DFT results

bare NiAl(110) surface, etch step CHF3(g) → CHF (on 1 Ni) + 2 F (each on 1 Al) (CHF3 breaking its C-F bond), 0.92 nm² cell by r2SCAN+rVV10 (remark: its electronic state is in doubt) → r(F-C) at the TS, bond broken 2.33 angstrom, lower bound on the magnitude of the transition-state imaginary frequency 249 cm⁻¹